Computed values

Rb2PtP2 (Cmcm, orthorhombic)
functional: r2SCAN meta-GGA
V/N: 29.0 Å³/atom

CrSI (P4_2/mmc, tetragonal), transition: Curie
functional: r²SCAN+rVV10 fit to orders, Monte Carlo
TC (energy-mapping method): 128 K